Within r2SCAN+D3(BJ), the neutral V_Cu defect in Cu2 Si2 Th1 in I4/mmm, #139 (25-atom host supercell, chemical potentials taken from the elemental phases) is found to have a defect formation energy of 1.05 eV. Within r2SCAN+rVV10, the neutral V_Te defect (site 7 of 7) in Bi3 Ge1 Sc1 Te7 in P3m1, #156 (36-atom host supercell, chemical potentials taken from the elemental phases) (remark: doubtful) is found to have a defect formation energy of 3.66 eV. The neutral Zr_Hf defect (site 1 of 2) in Hf3 O8 Zr1 in I-42m, #121 (24-atom host supercell, chemical potentials taken from the elemental phases) was studied in PBE (remark: doubtful), where its defect formation energy equals 0.29 eV. Within PBEsol, the neutral V_Si defect (site 1 of 2) in O8 Si3 Sn1 in Immm, #71 (48-atom host supercell, chemical potentials taken from the elemental phases) (remark: doubtful) is found to have a defect formation energy of 12.94 eV.